Task: estimate the r2SCAN+rVV10 result for Ta2BSe2 in R-3m.
Answer: formation energy from the elements -0.91 eV/atom

Q: What does r2SCAN+rVV10 give for a random alloy of Al₀.₉₃₃Mn₀.₀₆₇Sb in F4̄3m?
A: The formation energy from the elements is -0.20 eV/atom.

Task: estimate the r2SCAN+U result for a random alloy of LaTi₀.₁₂₅Sc₀.₈₇₅O₃ in Pnma.
Answer: formation energy from the elements -3.88 eV/atom

Q: What does r2SCAN meta-GGA give for a random alloy of Sc₀.₂₅Mn₀.₇₅S in Fm3̄m?
A: The formation energy from the elements is -1.31 eV/atom.

Q: What does r2SCAN meta-GGA give for a random alloy of In₀.₅Sc₀.₅TaO₄ in P2/c?
A: The formation energy from the elements is -3.05 eV/atom.

Task: estimate the r2SCAN meta-GGA result for Ca₃Ga₂P₄ in C2/c.
Answer: formation energy from the elements -1.05 eV/atom

Task: estimate the r2SCAN+rVV10 result for Bi₁₄Br₁₆Pd in P1̄.
Answer: formation energy from the elements -0.56 eV/atom

Q: What does r2SCAN+rVV10 give for Ca₂Ni in C2/m?
A: The formation energy from the elements is -0.06 eV/atom.

Task: estimate the r2SCAN meta-GGA result for a random alloy of Cu₃Sb₀.₂₅As₀.₇₅S₄ in I4̄2m.
Answer: formation energy from the elements -0.29 eV/atom

Task: estimate the r2SCAN meta-GGA result for zircon-type O₄ScV.
Answer: formation energy from the elements -3.14 eV/atom

Task: estimate the r2SCAN+rVV10 result for a random alloy of LaSb0.756P0.244 in Fm-3m.
Answer: formation energy from the elements -1.56 eV/atom

Task: estimate the r2SCAN meta-GGA result for a random alloy of Ga0.65Sc0.35TaO4 in P2/c.
Answer: formation energy from the elements -2.96 eV/atom

Task: estimate the r2SCAN meta-GGA result for As₃Mo₂ in C2/m.
Answer: formation energy from the elements -0.30 eV/atom

Task: estimate the r2SCAN meta-GGA result for orthorhombic-I O₂Zr in Pbca.
Answer: formation energy from the elements -3.73 eV/atom
Experimentally, O2Zr (baddeleyite, P21/c) has a formation enthalpy of -258.2 kcal/mol.

Task: estimate the r2SCAN+rVV10 result for a random alloy of ZrSe1.5S1.5 in P21/m.
Answer: formation energy from the elements -1.33 eV/atom

Q: What does r2SCAN+rVV10 give for H₂S₂Sr in P3̄m1?
A: The formation energy from the elements is -1.06 eV/atom.